{"formula": "α-quartz SiO₂", "sg": "#154", "case": "interstitial oxygen neighboring interstitial oxygen, charge 0, spin 1, about C1 symmetry, nucleus: O with 2 Si at 1.62 to 1.63 Å, 3.48 Å from the atom with the most spin", "xc": "PBEsol on HSE06 geometries", "isotropic ¹⁷O hyperfine coupling a [MHz]": -2.01, "axial ¹⁷O hyperfine coupling b (A∥ = a + 2b) [MHz]": -1.80, "quadrupole coupling eQVzz/h of ¹⁷O [MHz]": -5.48, "net spin on the atom (in its Voronoi cell) [electrons]": 0.019}
{"formula": "baddeleyite-type HfO₂", "case": "carbon interstitial, charge +1, spin 1/2, about C1 symmetry, nucleus: O with 4 Hf at 2.08 to 2.24 Å, 2.54 Å from the atom with the most spin", "xc": "r2SCAN on HSE06 geometries", "remark": "in a test radical the isotropic part was over 25% off the all-electron value", "isotropic ¹⁷O hyperfine coupling a [MHz]": -18.9, "axial ¹⁷O hyperfine coupling b (A∥ = a + 2b) [MHz]": -3.25}